Calculated properties

cubic B<sub>4</sub>AsP<sub>3</sub> [P-43m]
functional: r2SCAN meta-GGA
calculated Vickers hardness (empirical relation): 24.82 GPa
longitudinal sound velocity v<sub>l</sub> (polycrystalline): 10.29 km/s
transverse sound velocity v<sub>t</sub> of the polycrystalline aggregate: 6.744 km/s
elastic-constant Debye temperature T<sub>D</sub>: 957.5 K